1. B2 Ba1 O6 Pt1 (space group R-3): r2SCAN meta-GGA net spin moment 0.00 μ_B/atom
2. Br1 S1 V1 (space group I-4m2): r2SCAN meta-GGA atomic volume 22.1 Å3/atom
3. Ca2 Mo1 O6 Ta1 (space group P2_1/c): r2SCAN meta-GGA calculated Kane energy at the minimum direct band gap 0.03 eV
4. Cu2 K1 P2 Y1 (space group P-3m1): DFT (PBEsol) intrinsic resistivity at 300 K 45.8 μΩ cm
5. Bi1 K2 Sn1 (space group Pbcm): r2SCAN meta-GGA √⟨v_F²⟩ 5.68 10⁵ m/s, plasma frequency for light polarized along a 0.56 eV, ħω_p,b 0.61 eV, plasma energy along the c direction 3.61 eV
6. O12 W1 Y6 (space group R-3): r2SCAN meta-GGA ΔEf -3.63 eV atom⁻¹; vs experiment: formation enthalpy -6694 kJ/mol
7. Ag7 Rh1 (space group Fm-3m): r2SCAN meta-GGA crystallographic density Dx 10.63 g/cm3, energy relative to the most stable decomposition products 83 meV/atom, E_coh per atom 3.11 eV atom⁻¹, DOS at EF 0.39 per eV per atom
8. Ca2 Ga3 Zn1 (space group P-6m2): r²SCAN, for the best-conducting or the mean polarisation (remark: above a zero of ε1 at 4.20 eV that is too damped to count) lowest plasmon energy for the most conductive or the average polarisation 12.88 eV